DFT results

1. MoHOF3* → MoOF3* + H* on Mo(110): RPBE//rev-vdW-DF2 activation barrier from the adsorbed reactant 0.31 eV